Computed values

r2SCAN predicts that V2Hf (space group I41/amd, no. 141) has a maximum local magnetic moment of 1.07 μ_B, a magnetisation μ_0M of 0.00 T, an absolute spin polarisation at the Fermi level of 0.0 % and an energy change from FM to the most stable non-FM ordering of -21 meV per magnetic atom.